Calculated properties

compound	system	functional	Yb effective coordination number	average length of bonds to Yb [Å]	Hf effective coordination number	average length of bonds to Hf [Å]	Zr effective coordination number	average length of bonds to Zr [Å]
antipolar o-Hf₀.₅Zr₀.₅O₂ (Pbca) with 12.5% Yb cation substitution compensated by 3.12% vacancies on the O sublattice	relaxed lattice parameters and positions (zero stress), one Hf₁₄Zr₁₄Yb₄O₆₂ SQS, no configurational averaging	r2SCAN+rVV10	6.7	2.256	6.6	2.124	6.6	2.142